compound; symmetry; functional; B/G ratio; longitudinal sound velocity [km/s]; transverse elastic wave velocity vt [km/s]; average elastic wave velocity vm [km/s]; Debye temperature TD [K]; minimal lattice thermal conductivity (k_min) [W/mK]
TaO(PO4); Cc; DFT (r2SCAN); 1.46; 5.34; 3.20; 3.54; 451; 1.2
tetragonal PrBi2O4I; P4/mmm, #123; DFT (r2SCAN); 1.84; 3.82; 2.15; 2.39; 264; 0.62